compound, case, functional, remark, result
Al₂O₃/Al₀.₂₅Ga₀.₇₅N(0001) interface with a nearby nitrogen vacancy, "Al₂O₃/Al₀.₂₅Ga₀.₇₅N(0001) (Ga face) interface 1, site in the Al₀.₂₅Ga₀.₇₅N 1.5 Å from the interface, 1 Al + 3 Ga neighbours", TASK, one site in one model; the defect moves or rebonds away from this site; the same calculation in HSE06 missed its lab check, "Et − Ev (+1/-1), Al₀.₂₅Ga₀.₇₅N 3.41 eV"
an N vacancy near the interface of Si3N4 on the polar faces of Al0.25Ga0.75N, "4.0 Å into the amorphous Si3N4 from interface 2, the N face, (000-1), of Al0.25Ga0.75N against Si3N4, at a site bonded to 3 Si", HISS, one site in one model; a metastable level in HSE06; not converged with the cell's size; the same calculation in HSE06 missed its lab check, "Et − Ev (+3/+2), Al₀.₂₅Ga₀.₇₅N 3.00 eV"